First-principles data

GGA-PBEsol predicts that RuCo3Ni2 [Amm2] has a K0 of 250 GPa.
HSE03+SOC gives SnSTe [R-3m] a density of states within about 0.2 eV of the Fermi energy of 0.198 states/eV per atom.